MgAu₄In₂ (space group I4/mmm) was studied in HSE06, where its calculated band gap equals 0.00 eV.

Ba₂Ag₂ZrSe₄S (space group Cm) was studied in GW (G₀W₀@r2SCAN), where its calculated band gap equals 1.01 eV.

Within PBEsol, TaNi3AlGa (space group Pmma) is found to have a calculated band gap of 0.00 eV.

Within HSE06, Pt₃Ag₇ (space group C2/m) is found to have a calculated band gap of 0.00 eV.

Ba₂IrO₆ (space group Fm3̄m) was studied in r2SCAN, where its calculated band gap equals 0.00 eV.

TaNbAsP (space group Cm) was studied in PBEsol, where its calculated band gap equals 0.00 eV.

Within LDA, α-B (space group R-3m) is found to have a calculated band gap of 1.44 eV. Experiment gives B (phase not stated) a band gap of 1.55 eV (298 K).

C₂H₂N₆O₄ (space group P2₁/c) was studied in rVV10, where its calculated band gap equals 2.88 eV.